DFT (LDA) predicts that Sn2CGe (P-4m2) (at 3 GPa) has a lowest zone-center optical phonon frequency (negative if imaginary) of 79.20 1/cm. GFN1-xTB (tight binding) predicts that SiGe9 (Imm2) has a lowest zone-center optical phonon frequency (negative if imaginary) of 55.67 1/cm. rev-vdW-DF2 gives HfZrN2 (P4/mmm) (+2% uniaxial strain along [100]) a lowest zone-center optical phonon frequency (negative if imaginary) of 173.2 1/cm. PET-OMat-S (machine-learned potential) predicts that KAgCl2 (P-3m1) has a lowest zone-center optical phonon frequency (negative if imaginary) of 47.81 1/cm. DFT (LDA) gives Pb8S2Se3Te3 (Pmm2) a lowest zone-center optical phonon frequency (negative if imaginary) of -54.01 1/cm. DFT (PBEsol) gives a sheet of NiO2 (-1.5% biaxial strain in its plane) a lowest zone-center optical phonon frequency (negative if imaginary) of 509.0 1/cm. SevenNet-l3i5+D3(BJ) (machine-learned potential) predicts that Ag2ZnSnS4 (I-42m) (+1.8% shear strain between [110] and [001]) has a lowest zone-center optical phonon frequency (negative if imaginary) of 44.67 1/cm. rigid-ion Morse (force field) predicts that Ba3SrSn2O8 (Amm2) has a lowest zone-center optical phonon frequency (negative if imaginary) of 80.72 1/cm. MACE-MPA-0 (machine-learned potential) gives Mo2Si3C5 (P3m1) a lowest zone-center optical phonon frequency (negative if imaginary) of 72.16 1/cm. PET-OMAD-S (machine-learned potential) predicts that PtLi3Sn4 (P2/m) (remark: doubtful: it relaxed to a cell whose proportions differ from the given one's by over 8%) has a lowest zone-center optical phonon frequency (negative if imaginary) of -46.60 1/cm. Measurements on unstrained ZnAl2O4 (gahnite (spinel), Fd-3m) find a refractive index of 1.805 (at 589 nm, natural mineral). DFT (PBE) gives ZnAl2O4 spinel (Fd-3m) (+3% biaxial strain in the (001) plane) a lowest zone-center optical phonon frequency (negative if imaginary) of 173.0 1/cm, a mean electronic dielectric constant ε∞ of 3.509, a static refractive index n(0) averaged over directions of 1.873 and an optical birefringence (extraordinary minus ordinary) of -0.027. PBE+D3 predicts that wurtzite CuCl (P63mc) has a lowest zone-center optical phonon frequency (negative if imaginary) of 36.57 1/cm.